DFT results

r2SCAN+SOC gives holes in Na₃Al(HPO₄)(PO₄)(OH) (C2/m) (remark: The holes are so heavy that they may hop rather than move in bands, which the calculation assumes) a thermoelectric power (TEP) at 900 K with doping of 1e+18 per cubic centimetre of 804 uV/K, a thermoelectric power (TEP) at 900 K with doping of 1e+19 per cubic centimetre of 606 uV/K, a thermoelectric power (TEP) at 900 K with doping of 1e+20 per cubic centimetre of 408 uV/K and a thermoelectric power (TEP) at 900 K with doping of 1e+21 per cubic centimetre of 212 uV/K. r2SCAN+SOC predicts that n-type carriers in ordered GaSb₀.₁₂₅As₀.₈₇₅ (F4̄3m) (remark: The undoped crystal's own electrons and holes change the coefficient by 10 μV/K or more up to 10¹⁸ per cm³ at 900 K, and the second set's often at heavier doping and lower temperature too. Those values hang on the gap, and on giving electrons and holes the same relaxation time. r2SCAN usually makes a gap too narrow. HSE06 gives these bands a gap of 0.83 eV) has a thermoelectric power (TEP) at 900 K with doping of 1e+18 per cubic centimetre of -216 uV/K and a thermoelectric power (TEP) at 900 K with doping of 1e+19 per cubic centimetre of -148 uV/K. r2SCAN+SOC predicts that holes in Sr₂CuInO₃S (P4/nmm) (remark: The undoped crystal's own electrons and holes change the coefficient by 10 μV/K or more up to 10¹⁸ per cm³ at 900 K, and the second set's often at heavier doping and lower temperature too. Those values hang on the gap, and on giving electrons and holes the same relaxation time. r2SCAN usually makes a gap too narrow. HSE06 gives these bands a gap of 2.00 eV) has a thermoelectric power (TEP) at 900 K with doping of 1e+18 per cubic centimetre of 684 uV/K, a thermoelectric power (TEP) at 900 K with doping of 1e+19 per cubic centimetre of 511 uV/K, a thermoelectric power (TEP) at 900 K with doping of 1e+20 per cubic centimetre of 314 uV/K and a thermoelectric power (TEP) at 900 K with doping of 1e+21 per cubic centimetre of 122 uV/K. r2SCAN+SOC gives electrons in LaAl(BO3)2 (R-3) (remark: The electrons are so heavy that they may hop rather than move in bands, which the calculation assumes) a thermoelectric power (TEP) at 900 K with doping of 1e+18 per cubic centimetre of -831 uV/K, a thermoelectric power (TEP) at 900 K with doping of 1e+19 per cubic centimetre of -632 uV/K, a thermoelectric power (TEP) at 900 K with doping of 1e+20 per cubic centimetre of -434 uV/K and a thermoelectric power (TEP) at 900 K with doping of 1e+21 per cubic centimetre of -235 uV/K. r2SCAN+SOC predicts that n-type carriers in NaClO₄·2H₂O (P1̄) has a thermoelectric power (TEP) at 900 K with doping of 1e+18 per cubic centimetre of -568 uV/K, a thermoelectric power (TEP) at 900 K with doping of 1e+19 per cubic centimetre of -370 uV/K and a thermoelectric power (TEP) at 900 K with doping of 1e+20 per cubic centimetre of -183 uV/K. HSE06+SOC gives holes in ordered CdTe₀.₂Se₀.₈ (P3m1) a thermoelectric power (TEP) at 900 K with doping of 1e+18 per cubic centimetre of 243 uV/K, a thermoelectric power (TEP) at 900 K with doping of 1e+19 per cubic centimetre of 279 uV/K and a thermoelectric power (TEP) at 900 K with doping of 1e+20 per cubic centimetre of 118 uV/K. r2SCAN+SOC gives holes in Mg2Si2As3P (C2) a thermoelectric power (TEP) at 900 K with doping of 1e+18 per cubic centimetre of 708 uV/K, a thermoelectric power (TEP) at 900 K with doping of 1e+19 per cubic centimetre of 511 uV/K, a thermoelectric power (TEP) at 900 K with doping of 1e+20 per cubic centimetre of 323 uV/K and a thermoelectric power (TEP) at 900 K with doping of 1e+21 per cubic centimetre of 159 uV/K. r2SCAN+SOC gives holes in ordered ZnTe₀.₅S₀.₅ (Cm) a thermoelectric power (TEP) at 900 K with doping of 1e+18 per cubic centimetre of 645 uV/K, a thermoelectric power (TEP) at 900 K with doping of 1e+19 per cubic centimetre of 447 uV/K, a thermoelectric power (TEP) at 900 K with doping of 1e+20 per cubic centimetre of 253 uV/K and a thermoelectric power (TEP) at 900 K with doping of 1e+21 per cubic centimetre of 75 uV/K. r2SCAN+SOC gives n-type carriers in Cu₂CdSnSe₂S₂ (C2) (remark: The undoped crystal's own electrons and holes change the coefficient by 10 μV/K or more up to 10¹⁸ per cm³ at 600 K and up to 10¹⁹ at 900 K, and the second set's often at heavier doping and lower temperature too. Those values hang on the gap, and on giving electrons and holes the same relaxation time. r2SCAN usually makes a gap too narrow. HSE06 gives these bands a gap of 0.83 eV) a thermoelectric power (TEP) at 900 K with doping of 1e+18 per cubic centimetre of -66 uV/K, a thermoelectric power (TEP) at 900 K with doping of 1e+19 per cubic centimetre of -94 uV/K and a thermoelectric power (TEP) at 900 K with doping of 1e+20 per cubic centimetre of -92 uV/K. HSE06+SOC predicts that electrons in Ag2MgSiS4 (I-42m) has a thermoelectric power (TEP) at 900 K with doping of 1e+18 per cubic centimetre of -464 uV/K, a thermoelectric power (TEP) at 900 K with doping of 1e+19 per cubic centimetre of -270 uV/K and a thermoelectric power (TEP) at 900 K with doping of 1e+20 per cubic centimetre of -106 uV/K. r2SCAN+SOC predicts that holes in Zn₂SnSiP₄ (I4̄) has a thermoelectric power (TEP) at 900 K with doping of 1e+18 per cubic centimetre of 706 uV/K, a thermoelectric power (TEP) at 900 K with doping of 1e+19 per cubic centimetre of 508 uV/K, a thermoelectric power (TEP) at 900 K with doping of 1e+20 per cubic centimetre of 313 uV/K and a thermoelectric power (TEP) at 900 K with doping of 1e+21 per cubic centimetre of 135 uV/K. HSE predicts that n-type carriers in HoPdBi (F4̄3m) has a thermoelectric power (TEP) at 900 K with doping of 1e+18 per cubic centimetre of 27 uV/K, a thermoelectric power (TEP) at 900 K with doping of 1e+19 per cubic centimetre of -39 uV/K, a thermoelectric power (TEP) at 900 K with doping of 1e+20 per cubic centimetre of -254 uV/K and a thermoelectric power (TEP) at 900 K with doping of 1e+21 per cubic centimetre of -122 uV/K.